{"compound": "La2AlCd intermetallic", "space_group": "P4/mmm", "method": "r²SCAN+D4", "formation energy [eV/atom]": -0.39}
{"compound": "RbCaAuS2", "space_group": "Cmme", "method": "WC", "remark": "doubtful: it includes the strain energy of another functional's geometry", "formation energy [eV/atom]": -1.22}
{"compound": "TaMoRuPt", "space_group": "Ama2", "method": "rev-vdW-DF2", "remark": "doubtful: it includes the strain energy of another functional's geometry", "formation energy [eV/atom]": -0.17}
{"compound": "Ba3Lu4O9", "space_group": "R32", "method": "HSE06", "formation energy [eV/atom]": -3.29}
{"compound": "Pd4Ag intermetallic", "space_group": "R-3m", "method": "PET-OMat-S (machine-learned potential)", "formation energy [eV/atom]": -0.02}
{"compound": "lithium zinc tin telluride Li2ZnSnTe4", "space_group": "I-42m", "method": "PET-OMat-S (machine-learned potential)", "formation energy [eV/atom]": -0.57}
{"compound": "Ba2ZrGeO6", "space_group": "Fm-3m", "method": "LDA", "formation energy [eV/atom]": -3.22}
{"compound": "Ba2OsBiO6", "space_group": "R-3", "method": "vdW-DF2", "remark": "not the ground state", "formation energy [eV/atom]": -2.22}
{"compound": "molybdenum tungsten nitride Mo3WN2", "space_group": "Pmm2", "method": "r2SCAN", "formation energy [eV/atom]": -0.33}
{"compound": "PoCl", "space_group": "C2/m", "method": "r²SCAN+D3(BJ)-ATM", "formation energy [eV/atom]": -0.56}
{"compound": "ScRhAu2", "space_group": "I4/mmm", "method": "PBEsol", "formation energy [eV/atom]": -0.66}
{"compound": "Cs2GeClBr5", "space_group": "I4mm", "method": "r2SCAN", "formation energy [eV/atom]": -1.46}
{"compound": "Ga4B3Sb7", "space_group": "R3m", "method": "PBEsol", "formation energy [eV/atom]": 0.25}
{"compound": "TaNbSi2C4", "space_group": "P3m1", "method": "rVV10", "remark": "doubtful: it includes the strain energy of another functional's geometry", "formation energy [eV/atom]": 0.02}
{"compound": "Sc2GaAl intermetallic", "space_group": "Fm-3m", "method": "HSE06", "formation energy [eV/atom]": -0.55}
{"compound": "barium yttrium bismuth oxide Ba4Y3BiO10", "space_group": "P1", "method": "optB86b-vdW", "remark": "doubtful: it includes the strain energy of another functional's geometry", "formation energy [eV/atom]": -2.94}